compound; case; theory; remark; Zn–O distance for the scissile bond (attacked to departing atom) [Å]; r(Zn_attacked–H_mol) for the molecule's attacking atom [Å]; d(H_attacking–H_transferred) [Å]; distance between the leaving-group oxygen and the transferring hydrogen [Å]
amorphous Zn2SiO4; reaction Zn-O + H2 → Zn-H + H-O of one molecule with one Zn-O bond, at one 2.07 Å bond picked as typical, with the attacked Zn bonded to 5 O, and the leaving O to 1 Si and 3 Zn at angles of 96°, 117° and 121° to the bond, in the product; r2SCAN+rVV10; "a learned potential made the glass; other bonds change too; reducing the cations instead may be far more favourable"; 2.58; 1.69; 3.30; 0.99